Simulation summary

DFT (LDA) run on ordered PtGe0.5Sn0.5(100) surface [Pmmn, orthorhombic], 6.0 Å thick film finished: density of states within about 0.2 eV of the Fermi level = 0.384 states/eV per atom
MGGAC run on U3Si [I4/mcm] finished: density of states within about 0.2 eV of the Fermi level = 1.234 states/eV per atom
DFT-HSE06 run on Sr2Pt4Ga3Bi [C222, orthorhombic], gallium-site tin (4-fold site), 1-in-9 replacement finished: substitution energy = 0.11 eV
AM05 run on YPd2Si [P6_3/mmc, hexagonal] (remark: doubtful: it includes the strain energy of another functional's geometry) finished: formation energy = -0.92 eV per atom
PET-OMat-S (machine-learned potential) run on Mg4Au3Ga(110) surface [P4/mmm, tetragonal], 9.3 Å thick film finished: surface energy = 0.73 J/m²
DFT-r2SCAN run on Zr3AlC [Cmcm, orthorhombic] finished: lattice constant a = 3.409 Å, lattice constant b = 11.67 Å, lattice constant c = 9.151 Å, density = 5.705 g/cm³, mean distance to the nearest neighbour = 2.434 Å, mean distance from Zr to its 2 nearest neighbours = 2.313 Å
rMS-RPBEl run on Sc5Bi3S [P6_3/mcm, hexagonal], bismuth-site tungsten, 16.7% W substitution finished: density of states within about 0.4 eV of the Fermi level = 0.612 states/eV per atom
DFT-r2SCAN run on MgHg4STe4(100) surface [I-4m2, tetragonal], 9.1 Å thick film finished: surface energy = 0.18 J/m²
PET-OMAD-S (machine-learned potential) run on BaAgAsTe3 [P2_1/m, monoclinic] finished: shear modulus (Hill average) = 15.77 GPa, Young's modulus (Hill average) = 40.10 GPa, Poisson's ratio (Hill average) = 0.271, longitudinal speed of sound in a polycrystal = 2.793 km/s, transverse speed of sound in a polycrystal = 1.564 km/s, elastic Debye temperature = 166.5 K
DFT-HSE06 run on Ba3FeBi2O9 [P-3m1, trigonal], neutral oxygen vacancy (next to 1 Fe), 30 atoms per supercell finished: density of states within about 0.4 eV of the Fermi level = 0.026 states/eV per atom, spin polarisation near the Fermi level = -6.87 %, net spin moment of the cell = 8 μB, largest spin moment on one atom = 3.982 μB
PBEsol+D3 run on In2AlN3 [P6_3mc, hexagonal], aluminum-site gallium, 1-in-8 replacement finished: calculated widest gap near the Fermi level = 0.497 eV, calculated gap between filled and empty levels = 0.497 eV
TPSS run on Sc3Hf2ZrIr6 [Cmmm] (remark: doubtful: it includes the strain energy of another functional's geometry) finished: formation energy = -0.95 eV per atom